DFT results

Crystal  Symmetry  Case  Functional  Remark  Result
orthorhombic NbTa2W5  No. 69  -  HSE12s+SOC  -  calculated band gap 0.00 eV
hexagonal NScZr  No. 187  -  DFT (r2SCAN)  -  energy of formation -1.41 eV per atom
hexagonal Ru2YZn3  No. 191  -  PET-OMAD-S (machine-learned potential)  -  elastic constant C44 71.30 GPa; Poisson's ratio (Hill average) 0.330; longitudinal speed of sound in a polycrystal 4.957 km/s; transverse speed of sound in a polycrystal 2.497 km/s; elastic Debye temperature 330.6 K
orthorhombic Bi2GeS2Te2  No. 44  at 2 GPa  r2SCAN+rVV10+SOC  -  volume 28.5 Å³ per atom
tetragonal Au4Mg3Nb  No. 123  +1% biaxial strain in the (001) plane  DFT (PBEsol)  doubtful: the k-mesh, or the interpolation on it, may be too coarse  density of states within about 0.2 eV of the Fermi level 0.412 states/eV per atom
rhombohedral OY5  No. 166  -  SevenNet-l3i5 (machine-learned potential)  -  lowest optical phonon at the zone centre (negative if imaginary) -250.4 cm⁻¹
tetragonal Ag2MgSe4Sn  No. 121  -  PET-OMat-S (machine-learned potential)  without LO-TO splitting  top optical phonon 263 cm⁻¹
rhombohedral HfO10SiZr3  No. 160  -  DFT (r2SCAN)  -  density 6.866 g/cm³; mean distance to the nearest neighbour 2.068 Å; lattice constant a 3.580 Å; lattice constant c 41.86 Å; mean distance from the Si site to its 8 nearest neighbours 2.022 Å
rhombohedral Bi4SSeTe4  No. 160  -1% uniaxial strain along [11-20]  rev-vdW-DF2  -  volume 32.0 Å³ per atom
Ge2Si  P63/mmc  -  DFT (r2SCAN)  -  energy of formation 0.65 eV per atom
hexagonal MgSe2  No. 194  -  rev-vdW-DF2  doubtful: the cell's symmetry or starting geometry may have kept it from a lower structure  volume 22.6 Å³ per atom
hexagonal La2N  No. 186  -  PET-OMat-S (machine-learned potential)  -  lowest optical phonon at the zone centre (negative if imaginary) -50.69 cm⁻¹
orthorhombic ZnSiN2  Pna21  -  DFT (r2SCAN)  -  hole mass (harmonic mean over directions) 1.177 m_e
orthorhombic AgBiF4  No. 31  -  PBE0@PBE  -  calculated smallest direct gap 4.944 eV
rhombohedral Al4BiGaP4  No. 160  -  PET-OMAD-S (machine-learned potential)  -  volume 22.2 Å³ per atom
tetragonal AuGa2Ta  No. 123  -  PET-OMat-S (machine-learned potential)  -  bulk modulus 141 GPa